First-principles data

* HfIr₂In [I4/mmm, tetragonal], neutral Hf vacancy defect, 32-atom cell, from the pure elements: DFT (PBEsol) formation energy E_f 4.78 eV
* ScRuCo2C [P4/mmm]: r2SCAN meta-GGA c13 106.4 GPa, c33 478.9 GPa, c44 104.8 GPa, maximum atom-resolved spin moment 1.012 μ_B, ν_VRH 0.280, polycrystalline longitudinal elastic wave velocity v_l 6.653 km/s
* TiCr₃Te₈ [R3̄m, rhombohedral]: DFT-LDA mean density of states in a window of roughly ±0.4 eV centred on E_F 0.542 states/eV per atom, maximum atom-resolved spin moment 2.667 μ_B
* Cd6S2SeTe3 [Cm]: OFR2 conduction-band effective mass 0.09 m_0